Computed values

surface reaction CO₂(a) → CO(a) + O(a) on Mo(110) at a pre-existing CO coverage of 7.1 nm⁻², slab cell with a surface area of 1.12 nm² by rev-vdW-DF2 (remark: not checked against measurements) => ΔE_r (each adsorbed species calculated separately) -1.45 eV
ZnO, N_{O}-F_{O} associate, lowest formation energy configuration for each q by DD-r²SCAN (remark: not checked against measurements) => V_rel (q = 0) 5.0 Å3, biaxial strain coefficient of the formation energy, (001) plane, tensile strain positive, charge state q = 0 -57 meV/%, strain sensitivity of the defect formation energy under [100] uniaxial tensile stress, signed minimum over orientations (q = 0) -17 meV/%, rate of change of the formation energy with uniaxial-stress tensile strain along [100], q = 0, highest value over orientations -13 meV/%